When AgY2S (Cmcm) is calculated with r2SCAN, the Drude plasma frequency is 3.31 eV, the v_F,rms is 4.39 ×10⁵ m/s, the ρ·λ is 21.3 ×10⁻¹⁶ Ω m², the minimum plasma energy ħω_p is 1.93 eV, the maximum plasma energy ħω_p is 3.85 eV and the ρλ along the most favorable axis is 15.8 ×10⁻¹⁶ Ω m².